DFT results

* initially unpassivated NiAl(110) with oxygen adsorbed to an areal density of 8.7 atoms/nm², 0.92 nm^2 surface supercell: rev-vdW-DF2//r2SCAN+rVV10 (remark: a rebuilt layer, which a real surface needn't reach; r2SCAN+rVV10 missed its lab check on level shifts; r2SCAN+rVV10's magnetism here may be an artefact) work function (WF) 5.32 eV, work function shift with respect to the unmodified surface 0.43 eV
* H-decorated O vacancy near the interface of amorphous HfO$_2$ on amorphous InGaZnO$_4$, 1.1 Å into the a-HfO$_2$ from interface 1: r2SCAN meta-GGA (remark: one site in one model; shallow levels aren't counted; the passivant doesn't stay bonded at the defect; a nearby site is lower; a lower state of another sort isn't counted; includes a wider rearrangement of the stack) stable charge state across the a-InGaZnO$_4$ band gap 3 e
* gaseous BFCl⁻, singlet, anion of: chlorofluoroboron: ωB97X-D3(BJ) vibrational wavenumber in the harmonic approximation (mode 1 out of 3, lowest first) 244 cm-1, vibrational wavenumber in the harmonic approximation (mode 2 out of 3, lowest first) 429 cm-1, vibrational wavenumber in the harmonic approximation (mode 3 out of 3, lowest first) 1108 cm-1
* gas-phase reaction Hf(NMe2)2(OiPr)2 → Hf(NMe2)2(OiPr) + OiPr: CCSD(T)//PBE0-D3(BJ) (remark: not checked against measurements) bond dissociation enthalpy, ΔH_298 518.5 kJ/mol